First-principles data

| Formula | Space group | System | Functional | Remark | Total spin magnetic moment of the cell [Bohr magnetons] | Maximum spin magnetic moment on a single atom [Bohr magnetons] |
|---|---|---|---|---|---|---|
| Pb₂F₂ClBr | No. 99 | O replacing Cl, 1 out of 4 | PBE | - | 1 | 0.372 |
| indium(II) sulfide | No. 58 | As replacing S, 12.5% As-doped | HSE06 | doubtful | 0.500 | 0.170 |